Calculated properties

zinc-blende gallium nitride (F-43m), substitutional chlorine impurity at the nitrogen site (ClN), on 1 of 16 sublattice sites / r2SCAN+D4 (remark: doubtful) / total spin magnetic moment of the cell 0.000 μ_B
tetragonal barium yttrium tantalate (Ba₂YTaO₆) (I4/m), substitutional calcium impurity at the yttrium site (CaY), on 1 of 4 sublattice sites / GGA-PBEsol (remark: doubtful: the moment doesn't fit the electron count, so bands are partly filled on this k-mesh) / total spin magnetic moment of the cell 0.800 μ_B / largest local spin magnetic moment μ_spin 0.044 μ_B
trigonal Cd₃Hg₃S₄Te₂ (P3m1), substitutional arsenic impurity at the tellurium site (AsTe) (site 1 of 2), on 1 of 6 sublattice sites / r2SCAN+D4 (remark: doubtful) / total spin magnetic moment of the cell 0.000 μ_B / largest local spin magnetic moment μ_spin 0.000 μ_B
trigonal In₅AlSb₆ (P3m1), neutral lithium interstitial defect (Liᵢ), calculated in a cell of 36 atoms / r2SCAN+rVV10 (remark: doubtful) / total spin magnetic moment of the cell 0.055 μ_B / largest local spin magnetic moment μ_spin 0.003 μ_B
triclinic MgCu₂P₂O₈ (P1), neutral copper monovacancy (VCu) (site 2 of 2), calculated in a cell of 26 atoms / GGA-PBEsol / total spin magnetic moment of the cell 1 μ_B / largest local spin magnetic moment μ_spin 0.649 μ_B
rhombohedral Y₂CI₂ (R-3m), neutral yttrium monovacancy (VY), calculated in a cell of 35 atoms / r2SCAN0 / total spin magnetic moment of the cell 3 μ_B / largest local spin magnetic moment μ_spin 0.373 μ_B
B3 magnesium selenide, substitutional chromium impurity at the magnesium site (CrMg), 3.7% Cr substitution / mBJ / total spin magnetic moment of the cell 4 μ_B / largest local spin magnetic moment μ_spin 3.672 μ_B
rhombohedral germanium diiodide (GeI₂) (R-3m), neutral iodine self-interstitial (Iᵢ), calculated in a cell of 36 atoms / rVV10 (remark: doubtful) / total spin magnetic moment of the cell 0.108 μ_B / largest local spin magnetic moment μ_spin 0.043 μ_B